With DFT-r2SCAN, we obtain for ScN (Fm-3m) (sheared along [11-2] on (111), cell otherwise free to relax) (remark: past the first instability in r2SCAN) a τ_true at shear strain γ = 31.5% of 39.8 GPa, a τ_true at shear strain γ = 35% of 41.4 GPa, a τ_true at shear strain γ = 38.5% of 42.1 GPa, a τ_true at shear strain γ = 42% of 42.7 GPa, a τ_true at shear strain γ = 45.5% of 42.4 GPa and a τ_true at shear strain γ = 49% of 41.8 GPa.
Calculations on NiSi2 (Fm-3m) (fluorite, sheared on the (001) plane in the [110] direction, all other stresses relaxed to zero) with DFT-r2SCAN yield a τ_true at shear strain γ = 1.4% of 1.41 GPa, a τ_true at shear strain γ = 3.5% of 3.32 GPa, a τ_true at shear strain γ = 7% of 5.93 GPa, a τ_true at shear strain γ = 10.5% of 8.25 GPa, a τ_true at shear strain γ = 14% of 10.3 GPa and a τ_true at shear strain γ = 17.5% of 12.6 GPa.
Calculations on TaAl3 (I4/mmm) (D0_22, (001)[010] shear superposed on 8 GPa hydrostatic pressure, other stresses relaxed, stress and strain counted from the hydrostatically loaded cell) with DFT-PBEsol yield a τ_true at shear strain γ = 21% of 20.1 GPa.
Calculations on ordered Mn-for-Ga substitution (1 per 8 Ga sites) in GaAs (F-43m) (cell formula Ga7MnAs8, SG F-43m, charge 0, shear plane (111), shear direction [11-2], other σij = 0) with DFT-PBEsol yield a τ_true at shear strain γ = 21% of 3.83 GPa, a τ_true at shear strain γ = 24.5% of 4.08 GPa, a τ_true at shear strain γ = 28% of 4.14 GPa, a τ_true at shear strain γ = 28.9% of 4.12 GPa, a τ_true at shear strain γ = 29.8% of 3.96 GPa and a τ_true at shear strain γ = 31.5% of 3.27 GPa.
With RPBE, we obtain for In2O3 (Ia-3) (bixbyite-type, (011)[1-11] shear, remaining stresses relaxed) a τ_true at shear strain γ = 21% of 9.69 GPa, a τ_true at shear strain γ = 22% of 9.74 GPa and a τ_true at shear strain γ = 24.5% of 9.49 GPa.
With DFT-r2SCAN, we obtain for IrAl3 (P6_3/mmc) (structure type Na3As, shear plane (11-20), shear direction [1-100], other σij = 0) a τ_true at shear strain γ = 18.7% of 8.65 GPa, a τ_true at shear strain γ = 19.2% of 8.68 GPa, a τ_true at shear strain γ = 19.7% of 8.40 GPa, a τ_true at shear strain γ = 20.1% of 4.48 GPa and a τ_true at shear strain γ = 21% of 3.35 GPa.
Calculations on CdS (P6_3mc) (wurtzite-type, sheared along [2-1-10] on (0001) with the remaining stresses relaxed to zero) with DFT-PBEsol yield a τ_true at shear strain γ = 1.4% of 0.21 GPa, a τ_true at shear strain γ = 3.5% of 0.53 GPa, a τ_true at shear strain γ = 7% of 1.03 GPa, a τ_true at shear strain γ = 10.5% of 1.51 GPa, a τ_true at shear strain γ = 14% of 1.93 GPa and a τ_true at shear strain γ = 17.5% of 2.29 GPa.
With DFT-PBEsol, we obtain for AlAs (F-43m) (in shear on (001) along [110], other stresses relaxed) a τ_true at shear strain γ = 1.4% of 0.73 GPa, a τ_true at shear strain γ = 3.5% of 1.80 GPa, a τ_true at shear strain γ = 7% of 3.57 GPa, a τ_true at shear strain γ = 10.5% of 5.24 GPa, a τ_true at shear strain γ = 14% of 6.81 GPa and a τ_true at shear strain γ = 17.5% of 8.19 GPa.
With DFT-r2SCAN, we obtain for ZnS (F-43m) (sheared along [11-2] on (111), cell otherwise free to relax) a τ_true at shear strain γ = 42% of 5.52 GPa, a τ_true at shear strain γ = 45.5% of 5.77 GPa, a τ_true at shear strain γ = 49% of 5.99 GPa, a τ_true at shear strain γ = 52.5% of 6.09 GPa, a τ_true at shear strain γ = 56% of 6.04 GPa and a τ_true at shear strain γ = 59.5% of 5.58 GPa.
Calculations on PtAl2 (Fm-3m) (fluorite, sheared on the (001) plane in the [110] direction, all other stresses relaxed to zero) with DFT-PBEsol (remark: past the first instability in r2SCAN) yield a τ_true at shear strain γ = 31.5% of 8.87 GPa and a τ_true at shear strain γ = 33.2% of 9.31 GPa.
Calculations on TiB2 (P6/mmm) (AlB2-type structure, in shear on (0001) along [2-1-10], other stresses relaxed) with DFT-r2SCAN yield a τ_true at shear strain γ = 21% of 42.4 GPa, a τ_true at shear strain γ = 24.5% of 45.2 GPa, a τ_true at shear strain γ = 28% of 46.6 GPa, a τ_true at shear strain γ = 31.5% of 46.5 GPa, a τ_true at shear strain γ = 35% of 45.7 GPa and a τ_true at shear strain γ = 38.5% of 43.9 GPa.
Calculations on Be (P6_3/mmc) (sheared along [2-1-10] on (0001), cell otherwise free to relax) with RPBE yield a τ_true at shear strain γ = 1.4% of 2.25 GPa, a τ_true at shear strain γ = 3.5% of 5.56 GPa, a τ_true at shear strain γ = 7% of 10.7 GPa, a τ_true at shear strain γ = 10.5% of 14.9 GPa, a τ_true at shear strain γ = 14% of 17.9 GPa and a τ_true at shear strain γ = 15.8% of 18.6 GPa.
With optB88-vdW, we obtain for ZrS2 (P-3m1) (1T, (0001)[1-100] shear deformation, relaxed-stress conditions for all other components) (remark: the indices depend on the axes' setting, which may be turned 180° about c from the usual one) a τ_true at shear strain γ = 14% of 0.37 GPa.
Calculations on Sn (I41/amd) (white-tin-type structure, in shear on (110) along [001], other stresses relaxed) with DFT-PBEsol (remark: past the first instability in r2SCAN) yield a τ_true at shear strain γ = 8.8% of 1.70 GPa, a τ_true at shear strain γ = 10.5% of 1.82 GPa, a τ_true at shear strain γ = 11.3% of 1.84 GPa, a τ_true at shear strain γ = 12.2% of 1.82 GPa, a τ_true at shear strain γ = 14% of 1.72 GPa and a τ_true at shear strain γ = 17.5% of 1.23 GPa.
With DFT-PBEsol, we obtain for AlP (F-43m) (sheared along [-1-12] on (111), cell otherwise free to relax) a τ_true at shear strain γ = 21% of 9.59 GPa and a τ_true at shear strain γ = 24.5% of 11.1 GPa.